Simulation summary

Q: What does harmonic transition-state theory on RPBE//rev-vdW-DF2 give for the reaction ScCp2Cl* → Sc(cyclo[CCHCHCHCH])CpCl* + H* on Al/Sc-terminated Al3Sc(111) precovered with 10.3 H per nm² (2.03 nm² cell) (remark: may be too fast, as any rise to the separated fragments isn't counted; the reactant is unbound in this method, so this means little)?
A: The log10 of the forward rate constant in s⁻¹ at 200 °C is -2.7, the log10 of the forward rate constant in s⁻¹ at 300 °C is -0.1 and the log10 of the forward rate constant in s⁻¹ at 400 °C is 1.8.

Q: What does DFT-r2SCAN give for an O vacancy near the interface of amorphous Y2O3 on amorphous SiO2 (1.7 Å into the amorphous Y2O3 from interface 1, at a site bonded to 4 Y) (remark: one site in one model; shallow levels aren't counted; a lower structure may be missing)?
A: The stable charge state at the VBM of amorphous Y2O3 is 2 e and the thermodynamically stable charge state for EF at the a-Y2O3 CBM is 0.00 e.

Q: What does r²SCAN+rVV10 give for an isolated Se atom on free-standing pristine single-layer 1H-WSe2 (remark: r2SCAN+rVV10 missed the one such barrier measured; bonds of the sheet break open; new bonds form within the sheet; the atom probably desorbs more easily than it passes; the top is a crossing of two spin states, not a saddle; changing places with one of the sheet's atoms may be far easier)?
A: The ΔE‡ for passage through the sheet (from the landing site) is 5.51 eV.

Q: What does r²SCAN ΔSCF give for a Ga atom (with a share of the trapped electrons; neighbours O at 1.85, 1.89 and 1.91 Å; nearest metal Ga at 2.44 Å; 1.5 Å from the defect) at an O vacancy (charge 0; the missing O was bonded to 2 Ga and 1 Zn; nearest metals Ga at 1.2 Å, Ga at 1.5 Å, Zn at 2.7 Å, Ga at 3.5 Å and Zn at 3.6 Å) in amorphous Ga-Zn oxide (Ga:Zn = 2:1) (remark: not checked against measurements; a learned potential made the glass; includes a lasting rearrangement of the glass)?
A: The Ga 2p core-level binding energy shift relative to the Ga average in the defect-free film is -0.27 eV.

Q: What does PBEsol ΔSCF on HSE06 geometries give for a Si atom (bonded to 3 O at 1.59 to 1.63 Å and 1 Si at 2.39 Å; 1.1 Å from the defect's centre; 4.2 Å into the amorphous SiO2 from the interface) at an O vacancy (charge 0; 3.1 Å into the amorphous SiO2 from the interface) in a stack of SiO2 on (11-20) 4H-SiC (remark: atoms' shifts narrowly missed their lab check; one small model of the interface; the frozen core made Si's shifts 12% too large in test molecules)?
A: The Si 2p core-level shift relative to the same atom in the defect-free structure is -0.61 eV, the initial-state contribution to the Si 2p core-level shift relative to the same atom without the defect is -0.09 eV and the Si 2p ΔBE, final-state part (with defect minus without, same atom) is -0.52 eV.

Q: What does DFT-HSE06 give for O interstitial close to the Si(111)/SiO2 interface (9.0 Å into the Si from interface 2, bonded to 2 Si at charge 0) (remark: one site in one model)?
A: The integrated spin density in charge state 0 is 0.00 Bohr magnetons, the minimum bond length at the O atom (O–Si bond), charge state 0 is 1.610 angstrom and the q_IAO(O), charge state 0 is -0.92 e.

Task: estimate the G0W0@ωB97X-D3(BJ)//ωB97X-D3(BJ) result for gaseous MoCl4(OiPr) (name: tetrachloro(isopropoxo)molybdenum) (remark: not checked against measurements).
Answer: binding energy of occupied level 25 counted down from the HOMO, degenerate levels counted once 23.6 eV, binding energy of occupied level 26 counted down from the HOMO, degenerate levels counted once 24.2 eV, binding energy of occupied level 27 counted down from the HOMO, degenerate levels counted once 24.9 eV, binding energy of occupied level 28 counted down from the HOMO, degenerate levels counted once 25.7 eV and binding energy of occupied level 29 counted down from the HOMO, degenerate levels counted once 32.0 eV

Q: What does DFT-PBEsol give for diffusion of the Si self-interstitial along the coincidence interface of tetragonal WSi2(110) with Ti-terminated TiN(111) (4:9 surface unit cells, twist angle 0.2°, in-plane strain in TiN of 1.2% and 0.4%) (remark: the same calculation in r2SCAN missed its lab check; an idealized interface)?
A: The segregation energy relative to the same defect in bulk WSi2 (negative = favourable) is -2.59 eV.

Q: What does HSE06 ΔSCF on r²SCAN+rVV10 geometries give for a surface O atom (bonded to 3 Hf; 3.2 Å below the adsorbate-free surface's top heavy atom) beside intact adsorbed SiH(NMe2)3 on fluorinated monoclinic HfO2(-111) surface (18.3 F/nm²) (areal coverage of 0.76 per square nanometer) (remark: its lab check passed, but had no case like this; the surface is metastable, as it has a lower form; a bond of the surface opens)?
A: The O 1s core-level binding energy (CLBE, from the surface's pre-adsorption vacuum level, aligned to one measured peak) is 537.58 eV and the O 1s binding energy shift relative to the substrate peak is -0.37 eV.

Q: What does DFT-HSE06 give for the Ti_Al–O_N pair in wurtzite AlN (charge 0, spin 1, about Cs symmetry, nucleus: Al with 4 N at 1.84 to 1.91 Å, 3.15 Å from the atom with the most spin, mean of 2 alike) (remark: the isotropic part lacks core polarization)?
A: The aluminum-27 A-tensor principal value closest to zero is 5.95 MHz, the intermediate-magnitude principal component of A(²⁷Al) is 6.01 MHz and the ²⁷Al principal hyperfine constant Aii (largest in magnitude) is 8.00 MHz.

Task: estimate the DFT-r2SCAN result for the As_In defect in ordered In0.5Al0.5P in P-4m2.
Answer: d_min(As–P), q = -1 2.45 angstrom, off-center displacement of As (charge state -1) 0.51 angstrom, d_min(As–P), q = -2 2.40 angstrom and off-center displacement of As (charge state -2) 0.86 angstrom

Task: estimate the DFT-r2SCAN result for a Zn atom (neighbours O at 1.95, 1.97, 1.98 and 2.13 Å; nearest metal Ga at 2.95 Å; 2.15 Å from the defect) at interstitial H (charge +1; as a hydroxyl; nearest metals Zn at 2.2 Å, Zn at 2.4 Å, In at 2.6 Å, Zn at 2.6 Å and Ga at 2.9 Å) in a-In–Ga–Zn–O with cation ratio In:Ga:Zn = 1:3:2 (remark: not checked against measurements; a learned potential made the glass; without the cell's charged background, about 0.2 eV higher per unit of positive charge; with the core hole its sign may differ).
Answer: Zn 1s binding energy shift without final-state effects, relative to the Zn average in the defect-free film 0.34 eV and change in the atom's initial-state Zn 1s binding energy on introducing the defect 0.40 eV

Task: estimate the r²SCAN on HSE06 geometries result for the Co_Si defect in sinoite (Si2N2O) (charge -2, spin 3/2, about C1 symmetry, nucleus: Si with 1 O at 1.56 Å and 3 N at 1.74 to 1.75 Å, 3.13 Å from the atom with the most spin) (remark: the isotropic part lacks core polarization).
Answer: isotropic ²⁹Si hyperfine parameter A_iso -5.19 MHz and ²⁹Si anisotropic hyperfine parameter b (with A∥ = a + 2b) -0.59 MHz

Task: estimate the DFT-r2SCAN result for the V_Cd–Na_Cd pair in zinc-blende CdTe in F-43m (charge -1, atom: Na with 6 Te at 3.08 to 3.84 Å and 2 Cd at 3.42 Å, part of the defect).
Answer: net Bader charge on Na in the ground state 0.85 e

Q: What does LAK on r²SCAN geometries give for an O atom (bonded to 1 In and 2 Zn at 1.93 to 2.07 Å) in indium zinc oxide (amorphous, 1 In per 1 Zn) (quenched, defect-free, sample ID 7) (remark: such values missed their lab check; a learned potential made the glass)?
A: The ¹⁷O quadrupole coupling C_Q (eQV_zz/h) is 4.90 MHz.

Q: What does DFT (LDA) give for TiO2 (anatase, 16 f.u.) with Ti partially replaced by 1 Zn and 2 Sb (most stable configuration found, fully relaxed cell, C2 symmetry, ideal anatase axes with a ≤ b) (remark: the same calculation in r2SCAN+rVV10 missed its lab check)?
A: The ω_soft (E ∥ a) is 254 cm^-1, the soft-mode frequency (E ∥ b) is 254 cm^-1, the soft-mode frequency along the c axis is 320 cm^-1, the soft-mode fraction of the ionic dielectric tensor component ε_ion,aa is 0.20, the Δε_soft/ε_ion along b is 0.20 and the Δε_soft/ε_ion along c is 0.11.